Calculated properties

| formula | space group | functional | result |
|---|---|---|---|
| PrCoSn3(100) slab | I4mm, No. 107 | RPBE | RPBE adsorption energy of C 2.36 eV; RPBE adsorption energy of CH3 0.89 eV; relative adsorption energy Ead(C) − Ead(CH3) at the RPBE level 1.46 eV |
| Hg(NO3)2 | Ccce, No. 68 | G0W0@r2SCAN | computed Eg^G₀W₀ 3.84 eV |